DFT results

DFT (LDA) predicts that polar orthorhombic (Pca21) HfO2 with Mg on 6.25% of the cation sites and compensating vacancies on 3.12% of the O sites ((001) film, +2% epitaxial strain, one Hf30Mg2O62 SQS supercell) (remark: not checked against measurements) has a mean static permittivity (at fixed strain) of 22.5, a static permittivity normal to the film (at fixed strain) of 23.0, a mean optical permittivity of 4.99, a static permittivity along the long axis a (at fixed strain) of 19.9, a static permittivity along b (at fixed strain) of 24.7 and a static permittivity along the polar axis c (at fixed strain) of 23.0.